Simulation summary

Calculations on SnSO₃ (space group P2₁/m, monoclinic) with r²SCAN (remark: doubtful) yield a lattice angle β of the conventional cell of 107.8 deg. With r²SCAN, we obtain for K₂HgSe₂ (space group C2/m, monoclinic) (remark: doubtful) a lattice angle β of the conventional cell of 100.3 deg. With r2SCAN+rVV10, we obtain for Sn₂TiSe₃Te₃ (space group Cm, monoclinic) (remark: doubtful: two programs disagree under rev-vdW-DF2) a lattice angle β of the conventional cell of 104.5 deg. Calculations on ordered In₀.₇₅Ga₀.₂₅P₀.₅As₀.₅ (space group C2, monoclinic) with HSE yield a lattice angle β of the conventional cell of 134.9 deg.